DFT results

| Compound | System | Method | Remark | Result |
|---|---|---|---|---|
| Co/Cu(111) (single adatom, 1.5% biaxial tensile strain) | - | r2SCAN+rVV10 | not checked against measurements | surface migration energy by the hopping mechanism, easiest direction 0.043 eV |
| Si-substituted GaN(0001) (one Si at the closest equivalent top-layer position with no bond to the reaction site, surface otherwise H-covered) | reaction CH3* + H* → CH4(g) (recombinative desorption) at two neighbouring top atoms (Ga-CH3 and Ga-H), θ_H = 0.75 ML, cell area 1.05 nm² | r2SCAN+rVV10 | - | R(C-H) in the transition-state geometry, new bond 1.34 Å; d(Ga–C) at the TS (bond cleaved) 2.19 Å; d(Ga–H) at the TS (bond cleaved) 1.96 Å; lower bound on the imaginary frequency of the transition state 1048 cm-1 |